According to r2SCAN+rVV10, one niobium atom on a free-standing graphene sheet with a four-atom vacancy (a carbon atom and its three bonded neighbours removed) (remark: not checked against measurements; the atom falls into the opening, which then holds it; a hop in from further out wasn't calculated; leaving the opening costs more) has a barrier to pass through the sheet from where it lands of 0.00 eV.

At the rev-vdW-DF2 on r2SCAN+rVV10 geometries level, one Cu atom on free-standing monolayer 1H-WS2 with one S vacancy in the upper face (remark: not checked against measurements) shows a barrier to pass through the sheet from where it lands (from above) of 5.62 eV and a barrier to pass through the sheet from where it lands (from below) of 4.32 eV.

At the RPBE on r2SCAN+rVV10 geometries level, single Ag atom on suspended pristine graphene, 4% biaxial tension applied (remark: not checked against measurements) shows a barrier to pass through the sheet from where it lands of 10.12 eV.

At the HSE06+rVV10 on r2SCAN+rVV10 geometries level, Bi single atom + V_Te(top) in free-standing 1H-MoTe2 monolayer (remark: not checked against measurements) shows a barrier to pass through the sheet from where it lands (from above) of 5.80 eV and a barrier to pass through the sheet from where it lands (from below) of 2.37 eV.

At the HSE06+rVV10 on r2SCAN+rVV10 geometries level, one In atom on suspended single-layer 1H-MoTe2 containing one Mo vacancy (remark: not checked against measurements; a trap on the path costs more to leave; assumes that the spin changes freely; leaving the opening costs more) shows a barrier to pass through the sheet from where it lands of 0.51 eV.

At the r2SCAN+rVV10 level, one Ni atom on free-standing monolayer h-BN with a six-atom hole (one ring) (remark: not checked against measurements; the atom falls into the opening, which then holds it; leaving the opening costs more) shows a barrier to pass through the sheet from where it lands of 0.00 eV.

According to HSE06+rVV10 on r2SCAN+rVV10 geometries, one Cu atom on suspended graphene containing a single C vacancy (remark: not checked against measurements; leaving the opening costs more) has a barrier to pass through the sheet from where it lands of 1.07 eV.

According to rev-vdW-DF2 on r2SCAN+rVV10 geometries, one Rh atom on unsupported monolayer h-BN with one missing B atom (remark: not checked against measurements; leaving the opening costs more) has a barrier to pass through the sheet from where it lands of 2.48 eV.

According to RPBE on r2SCAN+rVV10 geometries, one W atom on free-standing graphene with a single C vacancy whose 3 rim atoms are replaced by N (remark: not checked against measurements; a trap on the path costs more to leave; leaving the opening costs more) has a barrier to pass through the sheet from where it lands of 2.21 eV.

According to r2SCAN+rVV10, one Zn atom on free-standing monolayer h-BN with a single N vacancy (remark: not checked against measurements) has a barrier to pass through the sheet from where it lands (from above) of 3.33 eV and a barrier to pass through the sheet from where it lands (from below) of 3.33 eV.

At the HSE06+rVV10 on r2SCAN+rVV10 geometries level, one Au atom on free-standing monolayer 1T-PtSe2 with two Se vacancies, one in each face and as close as they can be (remark: not checked against measurements; leaving the opening costs more) shows a barrier to pass through the sheet from where it lands of 2.06 eV.

According to rev-vdW-DF2 on r2SCAN+rVV10 geometries, Al (single atom) / free-standing pristine 1L 1T-PtSe2 (remark: not checked against measurements; may not be converged; a trap on the path costs more to leave) has a barrier to pass through the sheet from where it lands of 0.21 eV.

According to r2SCAN+rVV10 on rev-vdW-DF2 geometries, one Ca atom on free-standing monolayer 1H-NbS2 with two S vacancies, one in each face and as close as they can be (remark: not checked against measurements; a trap on the path costs more to leave; noisy, as this method makes the sheet falsely magnetic) has a barrier to pass through the sheet from where it lands of 2.79 eV.

According to RPBE on r2SCAN+rVV10 geometries, Zr single atom + V_S(top) in free-standing 1H-MoS2 monolayer (remark: not checked against measurements) has a barrier to pass through the sheet from where it lands (from above) of 5.02 eV and a barrier to pass through the sheet from where it lands (from below) of 1.94 eV.

According to r2SCAN+rVV10, one rhodium atom on free-standing monolayer 1H-WS2 with a vacancy of one tungsten and all its six sulfur neighbours (remark: not checked against measurements; the empty opening is metastable; the atom falls into the opening, which then holds it; leaving the opening costs more) has a barrier to pass through the sheet from where it lands of 0.00 eV.

At the r2SCAN+rVV10 level, one H atom on unsupported monolayer graphene containing a six-atom ring vacancy with substitutional N at its 6 edge sites (remark: r2SCAN+rVV10 missed the one such barrier measured; the atom falls into the opening, which then holds it; a hop in from further out wasn't calculated; leaving the opening costs more) shows a barrier to pass through the sheet from where it lands of 0.00 eV.